1. TiVN2 (R-3m): PBE shear modulus 182 GPa, Young's modulus 447 GPa
2. K2Mg2BiSb (P4mm): rev-vdW-DF2 density 3.91 g/cm³, energy above competing phases 2 meV/atom
3. alpha-GaAsO4: HSE06 energy of formation -1.58 eV per atom [experiment: formation enthalpy -240.6 kcal/mol, or -1.739 eV/atom (298 K)]
4. Pt3Si (I4/mcm): r2SCAN density 17.29 g/cm³, cohesive energy 5.92 eV/atom, states at Fermi level 0.19 per eV per atom [experiment: Pt3Si (α, low-temperature, GePt3 type, C2/m): density 17.56 g/cm³]